According to optB88-vdW//rev-vdW-DF2, N2H4* → NH2NH* + H* on Mo(321) precovered with 2.7 CH2CHCH2/nm² (cell cross-section 1.11 nm^2) (remark: the same calculation in rev-vdW-DF2 missed its lab check on clean surfaces' barriers; any barrier to entering the layer is left out) has an apparent activation barrier, referenced to the gas-phase reactant of -0.91 eV.
According to r²SCAN+rVV10//rev-vdW-DF2, the reaction Ru(tmm)(CO)3* → Ru(CO)3* + tmm* on Ru(10-15) precovered with 8.9 CO per nm² (1.69 nm² cell, tmm: trimethylenemethane) (remark: the same calculation in rev-vdW-DF2 missed its lab check on clean surfaces' barriers; the saddle has no imaginary mode on a rigid slab) has an apparent activation barrier, referenced to the gas-phase reactant of -2.81 eV.
At the RPBE//rev-vdW-DF2 level, the reaction NH3* → NH2* + H* on Rh(211) precovered with 1.7 hfac per nm² (1.78 nm² cell, hfac: hexafluoroacetylacetonate) (remark: the layer has a lower arrangement that the search missed; the search may have missed a lower arrangement of the layer; any barrier to entering the layer is left out) shows an apparent activation barrier, referenced to the gas-phase reactant of 0.18 eV.
According to optB88-vdW//rev-vdW-DF2, the cleavage of CH3CH(CH3)OH* into CH3C(CH3)OH* and H* on the (111) face of iridium predosed with 2.5 Me-amd per square nanometre (1.61 nm² cell, Me-amd: N,N'-dimethylacetamidinate) (remark: the same calculation in rev-vdW-DF2 missed its lab check on clean surfaces' barriers; any barrier to entering the layer is left out) has an apparent activation barrier, referenced to the gas-phase reactant of 0.17 eV.